Simulation summary

1. Y1.5La1.5Ru (Pnma), randomly substituted solid solution: r2SCAN (remark: The cell didn't keep the structure that is given, since the atoms of one kind of site moved 0.26 Å together, so its values are those of a distorted form) V/N 29.2 A^3/atom
2. Gd2Sn0.5Ru1.5O7 (Fd-3m), random alloy: r2SCAN E_f -2.49 eV per atom